VGe$_{2}$ (#180)
functional: r2SCAN meta-GGA
volume: 14.4 Å³/atom

Be$_{3}$HgZn$_{2}$Te$_{6}$ (#8)
functional: r2SCAN meta-GGA
theoretical band gap: 1.13 eV

CrPd$_{2}$Ag (#123)
functional: r2SCAN meta-GGA
elastic constant C13: 125.7 GPa
elastic constant C33: 182.8 GPa
elastic constant C44: 84.80 GPa
largest spin moment on one atom: 3.683 μB
Poisson's ratio (Hill average): 0.325
longitudinal speed of sound in a polycrystal: 4.631 km/s

NbPdGa (1 1 0) surface (#107), 6.1 Å film
functional: HSE06 hybrid DFT
density of states within about 0.2 eV of the Fermi level: 0.341 states/eV per atom

Ni2CuAl5 (R3m), (11-20) surface, 4.2 Å film
functional: HSE03
remark: doubtful: it includes the strain energy of another functional's geometry
surface energy: 1.38 J/m2

KGeH3 (Pm), Sb substituting for Ge, 1 in 6
functional: WC
remark: doubtful: it includes the strain energy of another functional's geometry
substitution energy: 1.94 eV

CaInGaF$_{6}$ (#149), magnesium dopant on an indium site (Mg$_\text{In}$), 16.7% Mg
functional: HSE06 hybrid DFT
theoretical widest gap near the Fermi level: 4.122 eV
theoretical gap between filled and empty levels: 0.000 eV

Ga$_{3}$PAs$_{2}$ (1 0 0) surface (#5), 17.8 Å film
functional: vdW-DF-cx
ionization potential: 4.90 eV

wadsleyite (Mg2SiO4) (Imma), Nb substituting for Si, 1 in 4
functional: mBJ
net spin moment of the cell: 1 μB
largest spin moment on one atom: 0.889 μB

Cu$_{2}$AgInTiSe$_{4}$ (#111)
functional: DFT (PBEsol)
hole mass (harmonic mean over directions): 1.282 m_e
highest zone-centre vibration of the computed cell: 338.5 cm⁻¹

SnSi2 (Pm), neutral Si vacancy (site 3 of 8), 24-atom cell, Sn-rich
functional: HSE06 hybrid DFT
remark: doubtful: it includes the strain energy of another functional's geometry
formation energy: 2.39 eV

Au$_{4}$ZnGe (#70), neutral gold antisite on the zinc site (Au$_\text{Zn}$), 36-atom cell
functional: HSE06 hybrid DFT
density of states within about 0.4 eV of the Fermi level: 0.307 states/eV per atom

AgNCO (Cmcm), neutral N vacancy, 32-atom cell
functional: rVV10
remark: doubtful: the cell isn't fully relaxed
net spin moment of the cell: 0.811 μB
largest spin moment on one atom: 0.098 μB

BaPd$_{2}$Ge (11$\bar{2}$0) surface (#166), 13.1 Å film
functional: r2SCAN meta-GGA
mean distance to the nearest neighbour: 2.719 Å
distance between the film's outermost nuclei: 11.52 Å
shortest distance between two atoms: 2.517 Å

Cs$_{2}$NaCrF$_{6}$ (#225), neutral missing cesium atom (V$_\text{Cs}$), 40-atom cell
functional: r²SCAN+rVV10
net spin moment of the cell: 11 μB
largest spin moment on one atom: 2.353 μB

stannite Cu$_{2}$CdGeSe$_{4}$
functional: PET-MAD-S 1.6 (machine-learned potential)
formation energy: -0.42 eV/atom

Ru$_{5}$Ir (#189)
functional: DFT (PBEsol)
density of states within about 0.2 eV of the Fermi level: 0.750 states/eV per atom
shear modulus (Hill average): 218.3 GPa
Young's modulus (Hill average): 543.8 GPa
elastic constant C11: 648.0 GPa
elastic constant C12: 202.3 GPa
elastic constant C13: 196.9 GPa

Ag7Cu2 (P-3m1), (10-11) surface, 9.7 Å film
functional: HSE06 hybrid DFT
density of states within about 0.2 eV of the Fermi level: 0.241 states/eV per atom

Hf2AlSi2 (Immm), (100) surface, 9.6 Å film
functional: HISS
remark: doubtful: it includes the strain energy of another functional's geometry
surface energy: 1.90 J/m2

Ca$_{2}$PdAu (1 1 0) surface (#225), 5.0 Å film
functional: HISS+SOC
remark: doubtful: it includes the strain energy of another functional's geometry
surface energy: 0.61 J/m2

Rh$_{6}$Ni$_{5}$ (#2)
functional: DFT (PBEsol)
volume: 12.2 Å³/atom

Hf3Co8Cu (R3m), neutral Co-on-Hf antisite (next to 12 Co, 3 Cu and 1 Hf), 36-atom cell, from the pure elements
functional: MACE-MPA-0 (machine-learned potential)
formation energy: 2.21 eV

Rb$_{2}$VCl$_{4}$Br$_{2}$ (1 0 1) surface (#139), 11.5 Å film
functional: HISS
largest spin moment on one atom: 1.020 μB

Ba$_{3}$CaMg$_{2}$ (1 1 0) surface (#123), 9.0 Å film
functional: r²SCAN+SOC
surface energy: 0.42 J/m2

SrMg$_{2}$Au (1 1 0) surface (#63), 4.1 Å film
functional: r2SCAN meta-GGA
remark: doubtful
work function: 3.10 eV

La$_{2}$Cu$_{4}$AlSn$_{3}$ (#115)
functional: DFT (PBEsol)
density of states within about 0.4 eV of the Fermi level: 0.400 states/eV per atom

TiCuAl2 (R-3m), (11-20) surface, 7.1 Å film
functional: r²SCAN+D3(BJ)
remark: doubtful: it includes the strain energy of another functional's geometry
surface energy: 1.67 J/m2

Co$_{3}$Cu$_{2}$Al$_{2}$ (#160)
functional: MACE-MPA-0 (machine-learned potential)
elastic constant C44: 54.46 GPa
Poisson's ratio (Hill average): 0.317
longitudinal speed of sound in a polycrystal: 5.713 km/s
transverse speed of sound in a polycrystal: 2.957 km/s
elastic Debye temperature: 424.5 K

V$_{5}$Sb$_{4}$ (1 1 0) surface (#87), 6.9 Å film
functional: r²SCAN+D3(BJ)+SOC
work function: 4.45 eV

Zr2Nb3Fe (R-3m)
functional: optB86b-vdW
density of states within about 0.4 eV of the Fermi level: 0.946 states/eV per atom

SnPb$_{4}$HgSe$_{6}$ (#5)
functional: BEEF-vdW
remark: doubtful: it includes the strain energy of another functional's geometry
formation energy: -0.44 eV/atom

KCuCl$_{2}$, thin film exposing the (11$\bar{2}$0) face, about 10 Å thick (on the ordered crystal's own axes), with Cs for the outermost K
functional: DFT (PBEsol)
mean distance to the nearest neighbour: 2.356 Å
height between the outermost atoms: 7.634 Å
distance from a replaced site to the nearest atom of the rest of the film: 3.333 Å